Simulation summary

W4Mo4Re3Si22 [C2/m]; DFT-r2SCAN; magnetic moment 0.0 μB per atom
LiLu2CuSe4 [Pm]; DFT-HSE06; calculated energy band gap 2.3 eV
silver chromium fluoride (Ag4CrF7) [P21]; DFT-r2SCAN; shear modulus G 7 GPa; Young's modulus 19 GPa
Th7Co4Ge3Si6 [P-6]; DFT-r2SCAN; E_f -0.7 eV atom⁻¹
chromium tungsten oxide (CrWO6) [P21/c]; DFT-HSE06; E_f -1.7 eV atom⁻¹
Li2AgSbS4 [I-42m]; DFT-r2SCAN; mass density 3.45 g/cm^3; formation energy ΔE_cp relative to the most competing phases 0 meV atom⁻¹; atomization energy per atom 3.26 eV atom⁻¹
Ba3Ge4S [I4/mcm]; the study of doping limits (r2SCAN, against HSE06's band edges); p-type Fermi-level pinning energy above the valence-band maximum -0.46 eV; n-type Fermi-level limit below E_C -0.57 eV
Ir-Ag-Au-Zn compound IrAg12Au7Zn8 [R3m]; DFT-r2SCAN; calculated energy band gap 0.0 eV
Y-Ni-Cu compound YNi3Cu2 [P6/mmm], slab: large; DFT-r2SCAN; H adsorption energy (r2SCAN) -0.83 eV; difference in adsorption energies (H minus N) at the r²SCAN level 0.35 eV
Zn3AsTe2 [Cmc21], (310) surface; DFT-r2SCAN; vacuum work function 5.2 eV
Li2Sc2ThZr4N8 [P-3m1]; DFT-r2SCAN; magnetic moment 0.0 μB per atom
Nb-Zn-Ga-Al compound NbZnGaAl [Pmmm]; DFT-r2SCAN; atomic volume 15 Å³/atom
Ag2MnTeO6 [P-31c]; HSE06+D3; E_f -0.9 eV atom⁻¹
Lu3TaO7 [P-1]; DFT-HSE06; calculated energy band gap 5.1 eV
NiFe2AsTe2 [Pm]; DFT-r2SCAN; atomic volume 22 Å³/atom
strontium zirconium ruthenium antimonide (SrZr2RuSb) [P4/nmm]; DFT-r2SCAN; magnetic moment 0.0 μB per atom